P on O's site in beta-Ga2O3 (C2/m) (charge +1, on the O site with 3 Ga at 1.84 to 1.94 Å, atom: Ga with 5 O at 1.87 to 2.38 Å and 1 P at 2.24 Å, 2.2 Å from the defect) was studied in r²SCAN, where its net Bader charge on Ga in the ground state equals 1.76 e and its Ga Bader charge variation ΔQ with respect to the perfect lattice equals -0.24 e. Within r²SCAN, Cl on N's site in wurtzite GaN (P63mc) (charge +2, atom: Ga with 3 N at 1.88 to 1.89 Å and 1 Cl at 2.37 Å, 2.4 Å from the defect) is found to have a net Bader charge on Ga in the ground state of 1.58 e and a Ga Bader charge variation ΔQ with respect to the perfect lattice of -0.03 e. Within r²SCAN on r²SCAN+rVV10 geometries, a surface Ga atom (bonded to 4 O, and to Cl of the adsorbate; 2.0 Å below the adsorbate-free surface's top heavy atom) beside reacted TaCl5 (split into Cl4Ta (on In and O) and Cl (on Ga)) on amorphous InGaZnO4 with 6.9 OH groups/nm² (surface coverage 0.86 nm⁻²) (remark: one small patch, and a learned potential made the glass; the surface is metastable, as it has a lower form; other products may be lower) is found to have a Ga Bader charge (ground state) of 1.88 e and a Bader charge of Ga with the core hole (hole charge included) of 2.25 e.